DFT results

PBEsol predicts that rock-salt TiC [Fm-3m] has an orientationally averaged unscreened plasma frequency of 3.586 eV and a direction-averaged ρλ of 23.57 10⁻¹⁶ Ω m².
LDA gives Zn₂CdMg₃O₆ [Cm] (+3% uniaxial strain along [010]) an electron effective mass m* of 0.23 m0.
BLYP predicts that a sheet of MoTe2 has a vacuum work function of 4.5 eV.
PBE+rVV10L predicts that GaNaS₂ [P6̄m2] has an electronic density of states near the Fermi level (within about 0.2 eV) of 0.606 states/eV per atom.
PET-MAD-S 1.6 (machine-learned potential) predicts that GeSi₅C₂ [R3m] has a V/N of 15 A^3/atom.
Stillinger-Weber (force field) predicts that Zn₄TeSe₃ [P4̄3m] has a shear modulus (VRH average) of 32.85 GPa, a Hill Young's modulus EH of 85.57 GPa, an elastic constant C11 of 106.3 GPa, an elastic constant C12 of 55.05 GPa, an elastic constant C44 of 38.78 GPa and a polycrystalline Poisson's ratio ν (Hill average) of 0.302.
SCAN predicts that NbPbO₃ [Pm3̄m] has a calculated band gap of 0.0 eV.
rev-vdW-DF2 gives Si₂CGe [P3m1] an electronic density of states near the Fermi level (within about 0.4 eV) of 0.225 states/eV per atom.
r2SCAN predicts that AlBSb2 [R3m] (at 3 GPa) has a length of lattice vector a of 3.970 angstrom, a lattice parameter c of 20.10 angstrom, a mass density of 5.106 g/cm3, a mean nearest-neighbour (NN) spacing of 2.370 angstrom and a mean distance between the aluminum site and the 4 closest atoms of 2.565 angstrom.
LDA gives a 2D form of BiSbSe₃ (+2% uniaxial strain along a shortest lattice vector) (remark: doubtful) a CBM depth below vacuum of 5.4 eV.
PBEsol gives B2 RuV (+2% biaxial strain in the (001) plane) (remark: without LO-TO splitting) a highest-frequency Γ mode without LO–TO splitting of 99 cm⁻¹.
PBE predicts that Cd₂Mg₂TeSe₃ [R3m] has a V/N of 31 A^3/atom.
r2SCAN gives gallium(III) sulfide [R3̄c] (on the lattice of In2S3) (remark: doubtful) an electronic density of states near the Fermi level (within about 0.2 eV) of 0.017 states/eV per atom.
PBE predicts that AlScIn₂O₆ [P4/mmm] (on the lattice of La2ScAlO6) has an electronic density of states near the Fermi level (within about 0.2 eV) of 0.390 states/eV per atom.
PBEsol+D3 gives Al₂GaN₃ [P3m1] an electron effective mass m* of 0.37 m0.
PBE gives Fe₂ZnS₄ [Fd3̄m] a V/N of 16 A^3/atom.